First-principles data

| Formula | Theory | Remark | Result |
|---|---|---|---|
| Ag₃Pt/a-SiO₂ stack | r²SCAN | a learned potential made the glass | effective work function 3.986 eV; work function of the parted electrode 4.218 eV; unrelaxed work of separation 0.189 J/m² |
| crystalline OsW/a-Al₂O₃ stack, with 7 O/nm² at the interface | r²SCAN | a learned potential made the glass; this method failed its lab check | effective work function 5.469 eV |
| AlNb/a-HfO₂ stack | r²SCAN | a learned potential made the glass; this method failed a lab check: effective work function on HfO₂ | effective work function 3.642 eV |
| Hf3Ti on amorphous Al2O3 | r²SCAN | a learned potential made the glass; this method failed a lab check: effective work function on HfO₂ | effective work function 3.678 eV |
| crystalline trititanium aluminide/a-HfO₂ stack, with 4.5 O/nm² at the interface | r²SCAN | a learned potential made the glass; this method failed its lab check | effective work function 3.693 eV |
| crystalline PtV/a-Al₂O₃ stack | r²SCAN | a learned potential made the glass; this method failed its lab check | effective work function 4.717 eV |
| largely disordered Ni₃La/a-ZrO₂ stack, with 7 O/nm² at the interface | r²SCAN | a learned potential made the glass; this method failed its lab check | effective work function 3.875 eV |
| crystalline gold/a-HfO₂ stack, with 4.5 O/nm² at the interface | r²SCAN | a learned potential made the glass; this method failed its lab check | effective work function 6.744 eV |
| crystalline NiTc/a-HfO₂ stack, with 4.5 O/nm² at the interface | r²SCAN | a learned potential made the glass; this method failed its lab check | effective work function 4.745 eV |
| Pd₃Ta/a-SiO₂ stack | r²SCAN | a learned potential made the glass | effective work function 4.375 eV; work function of the parted electrode 4.501 eV; unrelaxed work of separation 0.491 J/m² |
| crystalline Ti₃NbC₄/a-ZrO₂ stack, with 2 O/nm² at the interface | r²SCAN | a learned potential made the glass; this method failed its lab check | effective work function 3.640 eV |
| crystalline NbW/a-ZrO₂ stack, with 2 O/nm² at the interface | r²SCAN | a learned potential made the glass; this method failed its lab check | effective work function 3.858 eV |
| largely disordered Ca3Al on amorphous Al2O3 | r²SCAN | a learned potential made the glass; this method failed its lab check | effective work function 3.021 eV |
| Re3Zr on amorphous ZrO2 | r²SCAN | a learned potential made the glass; this method failed a lab check: effective work function on HfO₂ | effective work function 3.911 eV |
| largely disordered Sc₃Ir/a-Al₂O₃ stack, with 2 O/nm² at the interface | r²SCAN | a learned potential made the glass; this method failed its lab check | effective work function 3.606 eV |
| crystalline Au₃Ta/a-ZrO₂ stack, with 4.5 O/nm² at the interface | r²SCAN | a learned potential made the glass; this method failed its lab check | effective work function 4.693 eV |
| SrW/a-Al₂O₃ stack | r²SCAN | a learned potential made the glass; this method failed a lab check: effective work function on HfO₂ | effective work function 3.250 eV |
| Ni₃Cr/a-HfO₂ stack | r²SCAN | a learned potential made the glass; this method failed a lab check: effective work function on HfO₂ | effective work function 4.265 eV |
| Zr₃Ta/a-HfO₂ stack | r²SCAN | a learned potential made the glass; this method failed a lab check: effective work function on HfO₂ | effective work function 3.473 eV |
| Y3Cu on amorphous ZrO2 | r²SCAN | a learned potential made the glass; this method failed a lab check: effective work function on HfO₂ | effective work function 3.568 eV |
| LaZr/a-HfO₂ stack | r²SCAN | a learned potential made the glass; this method failed a lab check: effective work function on HfO₂ | effective work function 3.263 eV |
| crystalline TaZrN₂/a-HfSiO₄ stack, with 4.5 O/nm² at the interface | r²SCAN | a learned potential made the glass; this method failed its lab check | effective work function 4.777 eV |
| largely disordered Ir₃Pb/a-Al₂O₃ stack | r²SCAN | a learned potential made the glass; this method failed its lab check | effective work function 4.693 eV |
| crystalline Ru₃Pb/a-Al₂O₃ stack, with 2 O/nm² at the interface | r²SCAN | a learned potential made the glass; this method failed its lab check | effective work function 4.834 eV |
| CdIr/a-HfO₂ stack | r²SCAN | a learned potential made the glass; this method failed a lab check: effective work function on HfO₂ | effective work function 3.887 eV |
| Cd₃V/a-SiO₂ stack | r²SCAN | a learned potential made the glass | effective work function 3.773 eV; work function of the parted electrode 3.895 eV; unrelaxed work of separation 0.266 J/m² |
| largely disordered Zr₃Cu/a-ZrO₂ stack, with 2 O/nm² at the interface | r²SCAN | a learned potential made the glass; this method failed its lab check | effective work function 3.573 eV |
| iron monoantimonide/a-HfSiO₄ stack | r²SCAN | a learned potential made the glass; this method failed a lab check: effective work function on HfO₂ | effective work function 4.802 eV |
| NiRe on amorphous ZrO2 | r²SCAN | a learned potential made the glass; this method failed a lab check: effective work function on HfO₂ | effective work function 4.360 eV |
| crystalline Nb3MoN4 on amorphous HfO2 with 4.5 O/nm² between them | r²SCAN | a learned potential made the glass; this method failed its lab check | effective work function 4.945 eV |
| trinickel aluminide/a-ZrO₂ stack | r²SCAN | a learned potential made the glass; this method failed a lab check: effective work function on HfO₂ | effective work function 4.152 eV |
| crystalline CuTa/a-HfO₂ stack, with 4.5 O/nm² at the interface | r²SCAN | a learned potential made the glass; this method failed its lab check | effective work function 4.181 eV |